{"compound": "KNb2O5", "space_group": "I-4m2, No. 119", "system": "wavelength: 633, thickness: 10", "method": "PBEsol", "redness a*": 7, "yellowness b*": -14, "chroma C*": 15, "share of sunlight that a flat surface absorbs [%]": 62, "transmittance of daylight through a film 10 nm thick [%]": 86, "width of the hyperbolic range of photon energy [eV]": 0.57}
{"compound": "Li3Lu2Te4", "space_group": "R-3m", "system": "wavelength: 633, thickness: 10", "method": "r2SCAN", "redness a*": 0.00, "yellowness b*": -13, "chroma C*": 13, "share of sunlight that a flat surface absorbs [%]": 72, "transmittance of daylight through a film 10 nm thick [%]": 84, "width of the hyperbolic range of photon energy [eV]": 0.50}
{"compound": "Li5Mg3Pd5Ge5", "space_group": "R3m, No. 160", "system": "wavelength: 532, thickness: 10", "method": "PBEsol", "redness a*": -3, "yellowness b*": 65, "chroma C*": 65, "share of sunlight that a flat surface absorbs [%]": 24, "transmittance of daylight through a film 10 nm thick [%]": 73, "width of the hyperbolic range of photon energy [eV]": 0.00}
{"compound": "YCd3", "space_group": "Pm-3m, No. 221", "system": "wavelength: 633, thickness: 10", "method": "PBE", "redness a*": 0.00, "yellowness b*": 9, "chroma C*": 9, "share of sunlight that a flat surface absorbs [%]": 33, "share of daylight that a film 10 nm thick passes [%]": 37, "width of the hyperbolic range of photon energy [eV]": 0.00}
{"compound": "CaNiAs", "space_group": "P63/mmc, No. 194", "system": "wavelength: 633, thickness: 10", "method": "PBEsol", "redness a*": -10, "yellowness b*": 11, "chroma C*": 15, "share of sunlight that a flat surface absorbs [%]": 47, "transmittance of daylight through a film 10 nm thick [%]": 49, "width of the hyperbolic range of photon energy [eV]": 0.23}
{"compound": "CdTaS2", "space_group": "P63/mmc, No. 194", "system": "wavelength: 633, thickness: 200", "method": "PBEsol", "redness a*": -2, "yellowness b*": -7, "chroma C*": 8, "share of sunlight that a flat surface absorbs [%]": 55, "transmittance of daylight through a film 200 nm thick [%]": 1, "width of the hyperbolic range of photon energy [eV]": 0.20}
{"compound": "Sr2C7P", "space_group": "P-1, No. 2", "system": "wavelength: 633, thickness: 10", "method": "r2SCAN", "redness a*": -1, "yellowness b*": -17, "chroma C*": 17, "share of sunlight that a flat surface absorbs [%]": 63, "transmittance of daylight through a film 10 nm thick [%]": 84, "width of the hyperbolic range of photon energy [eV]": 1.36}
{"compound": "Hg2Ta2SeS3", "space_group": "Pc", "system": "wavelength: 1016, thickness: 10", "method": "r2SCAN+rVV10", "redness a*": 3, "yellowness b*": -8, "chroma C*": 9, "share of sunlight that a flat surface absorbs [%]": 62, "transmittance of daylight through a film 10 nm thick [%]": 68, "width of the hyperbolic range of photon energy [eV]": 0.54}